Calculated properties

Task: estimate the LDA result for P42/nmc tetragonal ZrO$_{2}$, Er on 6.25% of cation sites, compensating O vacancies on 1.56% of O sites (on a (001) polar-phase template at 0% epitaxial strain, in its own energetically favored orientation, one Zr$_{30}$Er$_{2}$O$_{63}$ quasirandom configuration) (remark: not checked against measurements).
Answer: shortest edge of the pseudocubic cell 5.030 Å, middle edge of the pseudocubic cell 5.033 Å and longest edge of the pseudocubic cell 5.219 Å

Task: estimate the rev-vdW-DF2 result for Sn_Pt in Pt(111) (site depth 4.6 Å) (remark: this method missed its lab check on pure metals).
Answer: substitution energy (Sn taken from solid α-Sn, Pt returned to solid Pt) -1.27 eV

Task: estimate the scalar-relativistic Hartree-Fock result for a free pair of neutral zinc and bismuth atoms (collision: head-on, energy: CM frame, electronic state: lowest found) (remark: not checked against measurements; lacks spin-orbit coupling, which matters here).
Answer: distance of closest approach (at 1 eV) 2.379 Å, distance of closest approach (at 3 eV) 2.090 Å, distance of closest approach (at 10 eV) 1.743 Å, distance of closest approach (at 30 eV) 1.454 Å and distance of closest approach (at 100 eV) 1.167 Å

Q: What does r²SCAN give for an added indium atom in amorphous SiOₓ at x = 1.5 (total cell charge +3, mean over cells of the lowest-energy site) (remark: this method missed its lab check; the glass is a bond-switching model; charge or spin leaves the guest in some cells)?
A: The distance from In to its nearest atom is 2.56 Å.

Q: What does r²SCAN give for an In atom (bonded to 5 O; to 6 O without the defect; 2.30 Å from the defect) at an O vacancy (charge +2; the missing O was bonded to 1 In and 2 Ga; nearest metals Ga at 2.2 Å, In at 2.3 Å, Ga at 2.4 Å, Ga at 3.4 Å and Zn at 3.5 Å) in amorphous In-Ga-Zn oxide (In:Ga:Zn = 2:3:1) (remark: such values missed their lab check, which had only other elements; a learned potential made the glass)?
A: The quadrupole coupling C_Q of ¹¹⁵In is 294 MHz and the field-gradient asymmetry η is 0.44.

Q: What does scalar-relativistic r2SCAN give for a free pair of neutral manganese and antimony atoms (putative electronic ground state)?
A: The highest occupied orbital energy (2.2 Å apart) is -4.27 eV and the highest occupied orbital energy (2.4 Å apart) is -4.18 eV.

Task: estimate the B2GP-PLYP-D3(BJ)//ωB97X-D3(BJ) result for the gas-phase dissociative ionization e⁻ + AlCl3(SMe2) → AlCl3⁺ + Me2S + 2 e⁻ (remark: not checked against measurements).
Answer: thermochemical threshold energy at 0 K 12.69 eV

Task: estimate the r2SCAN+rVV10 result for SiH$_{2}$ adsorbed on silicon (100)-(2×1) terminated with one H per dimer atom (non-dissociative adsorption, θ = 0.85 nm⁻²) (remark: at best metastable, as a reacted form is lower in r2SCAN+rVV10).
Answer: net Bader charge on the adsorbate 0.18 e and vacuum level shift on adsorption 0.24 eV

Task: estimate the PBEsol result for randomly placed interstitial H atoms in MoSi2 [I4/mmm] (3.2 per 100 lattice sites).
Answer: shortest distance from H to the nearest H 2.24 Å, shortest distance from H to the nearest Mo 1.84 Å, shortest distance from H to the nearest Si 1.78 Å, shortest distance from Mo to the nearest Mo 3.18 Å, shortest distance from Mo to the nearest Si 2.47 Å and shortest distance from Si to the nearest Si 2.47 Å

Q: What does scalar-relativistic ωB97M-V give for an isolated pair of neutral Be and Cs atoms (lowest electronic state found, relative to the separate atoms) (remark: not checked against measurements)?
A: The interaction energy (0.9 Å apart) is 87.53 eV, the interaction energy (1 Å apart) is 61.59 eV, the interaction energy (1.1 Å apart) is 43.61 eV, the interaction energy (1.2 Å apart) is 30.84 eV, the interaction energy (1.3 Å apart) is 21.83 eV and the interaction energy (1.4 Å apart) is 15.57 eV.

Q: What does harmonic transition-state theory on optB88-vdW//rev-vdW-DF2 give for the reaction Ta(CH3)* + H* → Ta* + CH4* on N-terminated ε-TaN(10-11) (remark: the same calculation in rev-vdW-DF2 missed its lab check on barriers; the saddle is only one stage's, and another may be higher; DFT didn't follow the whole path)?
A: The log10 of the forward rate constant in s⁻¹ (200 °C, per site at unit coverages) is -4.2, the log10 of the forward rate constant in s⁻¹ (300 °C, per site at unit coverages) is -1.1, the log10 of the forward rate constant in s⁻¹ (400 °C, per site at unit coverages) is 1.2 and the log10 of the backward rate constant in s⁻¹ (300 °C, per site at unit coverages) is 11.2.

Task: estimate the HSE06 ΔSCF on r2SCAN+rVV10 geometries result for a surface Hf atom (bonded to 6 O, and to S of the adsorbate; 1.1 Å below the adsorbate-free surface's top heavy atom) beside intact adsorbed EtSH on clean monoclinic HfO$_{2}$($\bar{1}$11) surface (coverage = 0.76/nm2) (remark: its lab check passed, but had no case like this; its calibration, in a metal, may not carry over; at best metastable, as a reacted form is lower; less sure for a transition metal in a compound).
Answer: core-level Hf 4f7/2 binding energy (from the vacuum level of the adsorbate-free surface, calibrated to one measured line) 21.72 eV